DFT results

At the r2SCAN+rVV10 level, monoclinic Si$_2$S$_5$ (P2/c, #13) shows a cell volume per atom of 24.5 Å^3/atom.